DFT results

orthorhombic SrS₃(010) surface (space group Aea2, orthorhombic), 12.1 Å thick layer
functional: optB88-vdW
computed band gap Eg: 1.23 eV

tetragonal LaTi₂Ga₄(100) surface (space group I4/mmm, tetragonal), 6.8 Å thick layer
functional: r2SCAN+SOC
computed band gap Eg: 0.00 eV

GeO₂, (001) surface slab, ~10 Å thick, outermost O replaced by Te
functional: HISS
computed band gap Eg: 0.00 eV

Ir2BiO6 (space group P-31m), (11-20) surface, 5.3 Å film
functional: DFT-HSE06
remark: not the ground state; doubtful
computed band gap Eg: 0.51 eV

monoclinic In₄AlAs₃Sb₂(010) surface (space group Cm, monoclinic), 4.4 Å thick layer
functional: DFT-PBEsol
computed band gap Eg: 1.36 eV

cubic CaYAuSn(110) surface (space group F-43m, cubic), 5.2 Å thick layer
functional: DFT-HSE06
computed band gap Eg: 0.67 eV

Ba2ZnIn (space group Fm-3m), (110) surface, 14.5 Å film
functional: DFT-PBEsol
computed band gap Eg: 0.00 eV

orthorhombic La₄As₂TeS(110) surface (space group Imma, orthorhombic), 15.3 Å thick layer
functional: DFT-HSE06
computed band gap Eg: 0.00 eV